HfZrTiS6 (Cm) was studied in r2SCAN+D3(BJ) (remark: doubtful), where its mean electron effective mass equals 0.78 electron masses.
Within DFT-PBEsol, Rb2TiBr4I2 (C2/m) (remark: doubtful) is found to have a mean electron effective mass of 1.60 electron masses.
MgCa2S3 (Immm) was studied in DFT (LDA) (remark: doubtful), where its mean electron effective mass equals 0.40 electron masses.
Within r2SCAN+SOC, Cs2ZnGeTe4 (I-42m) is found to have a mean electron effective mass of 0.47 electron masses.